Simulation summary

ilmenite NiTiO3 in R-3, Si substituting for Ti, 1 in 8 by PBEsol (remark: not the ground state) → substitution energy 1.70 eV
Al6Fe5 in C2/m, point defect Ru(Fe) (8-fold site), 1 in 15 by PET-OMat-S (machine-learned potential) → substitution energy -0.58 eV
Al2Ga2InP5 in I-4m2, point defect Sn(Ga), 1 in 6 by PBEsol → substitution energy 1.63 eV
SrAl4O7 in C2/c, Rb substituting for Sr, 1 in 4 by r2SCAN+D3(BJ) (remark: doubtful: it includes the strain energy of another functional's geometry) → substitution energy 5.64 eV
FePtPdCu in I-4m2, Co substituting for Pd, 1 in 8 by r2SCAN+rVV10 (remark: doubtful: it includes the strain energy of another functional's geometry) → substitution energy 0.49 eV
In6Zr5Mg in P-1, point defect Sc(Zr) (next to 8 In, 1 Mg and 3 Zr), 1 in 10 by PBEsol → substitution energy -0.23 eV
Mo2WTaSe8 in Imm2, point defect Al(Mo), 1 in 4 by HSE06+D3(BJ) (remark: doubtful: it includes the strain energy of another functional's geometry) → substitution energy 3.17 eV
MgBaNa2P2O8 in P-3, point defect S(O) (5-fold site), 1 in 24 by SevenNet-l3i5+D3(BJ) (machine-learned potential) → substitution energy 3.00 eV
ScInS2 in P63/mmc, Te substituting for S, 1 in 16 by optB86b-vdW (remark: doubtful: it includes the strain energy of another functional's geometry) → substitution energy 1.55 eV
GaRh5S8 in F222, point defect N(S) (next to 1 Ga and 3 Rh), 1 in 16 by HSE06 → substitution energy 3.12 eV
Zr2V3Cr in R-3m, Na substituting for Zr, 1 in 8 by r2SCAN → substitution energy 3.55 eV
AlIn2ScN4 in P2/m, point defect C(N) (next to 2 Al, 3 In and 1 Sc), 1 in 16 by r2SCAN → substitution energy 3.43 eV
Ti2WC2Si in P3m1, point defect Zr(Ti) (site 3 of 4), 1 in 16 by r2SCAN (remark: doubtful: the cells may differ in a second way, such as a distortion that only some of them made, so their differences needn't come from the stated change) → substitution energy 0.24 eV
AlZn2AgSe4 in I-42m, point defect Ni(Al), 1 in 5 by r2SCAN → substitution energy 2.74 eV
NiHfSi2 in P4/nmm, point defect Co(Ni), 1 in 8 by r2SCAN+rVV10 (remark: doubtful: it includes the strain energy of another functional's geometry) → substitution energy 0.08 eV
SnGe2STe2 in P3m1, point defect Pb(Ge) (next to 3 S and 3 Te), 1 in 8 by r2SCAN → substitution energy -0.82 eV
AlNiRuMn in F-43m, point defect Co(Ru), 1 in 8 by rVV10 → substitution energy -0.13 eV
MgCd3Se4 in P-43m, Sb substituting for Se, 1 in 16 by HSE06 (remark: doubtful: it includes the strain energy of another functional's geometry) → substitution energy 3.11 eV
SnHf2S3Se3 in P3m1, point defect Al(Sn), 1 in 4 by rMS-RPBEl (remark: doubtful: it includes the strain energy of another functional's geometry) → substitution energy -0.39 eV
La12InSn3 in P4/mmm, As substituting for Sn (site 1 of 2), 1 in 6 by PBEsol → substitution energy -0.27 eV
hexagonal Ti5Si3, point defect Ag(Ti) (8-fold site), 1 in 30 by r2SCAN+SOC (remark: doubtful: it includes the strain energy of another functional's geometry) → substitution energy 2.63 eV
AlIn3PAs3 in Pm, point defect Cd(Al), 1 in 4 by r2SCAN+rVV10+SOC (remark: doubtful: it includes the strain energy of another functional's geometry) → substitution energy 1.40 eV
Cu2SrO2 in I4_1/amd, point defect Sc(Cu), 1 in 12 by r2SCAN+D3(BJ) → substitution energy -0.87 eV
Cd3SSe2 in P31m, Te substituting for Se (site 2 of 2), 1 in 12 by HSE06 (remark: doubtful: it includes the strain energy of another functional's geometry) → substitution energy 0.42 eV
stannite-type SnHgCu2Se4, point defect Fe(Sn), 1 in 4 by HSE06 (remark: doubtful: it includes the strain energy of another functional's geometry) → substitution energy 0.65 eV
ScTe in P63/mmc, hexagonal, Na-for-Sc substitution, 1/16 substitution by r2SCAN → substitution energy -0.15 eV
In4BSb5 in Cm, point defect Ga(In) (site 1 of 2), 1 in 12 by HSE06 → substitution energy -0.06 eV
BeRbCl3 in C2/m, point defect F(Cl) (4-fold site), 1 in 18 by HSE06 → substitution energy -2.16 eV
HgNaRb2F6 in Fm-3m, point defect Ag(Hg), 1 in 4 by LDA (remark: doubtful: it includes the strain energy of another functional's geometry) → substitution energy 0.47 eV
TaSe3 in P2_1/m, point defect Sr(Ta) (site 1 of 2), 1 in 12 by r2SCAN+rVV10 → substitution energy 0.61 eV
Hf3Ge2 in P4/mbm, point defect Sb(Hf) (4-fold site), 1 in 18 by HSE06 (remark: doubtful: it includes the strain energy of another functional's geometry) → substitution energy 2.55 eV
ordered Hf0.5Zr0.5Ta2 in F-43m, vanadium at the Hf position, 1 in 4 by MACE-MPA-0 (machine-learned potential) → substitution energy 1.72 eV